DFT results

According to PBEsol on HSE06 geometries, the point defect Irᵢ in alpha-aluminium oxide (R3̄c) (charge -2, spin 1/2, about C1 symmetry, nucleus: Al with 4 O at 1.76 to 1.90 Å and 1 Ir at 2.25 Å, 2.25 Å from the atom with the most spin) (remark: a lower, rearranged state exists) has a ²⁷Al C_Q of 7.75 MHz and a local spin population from Voronoi analysis of 0.003 electrons.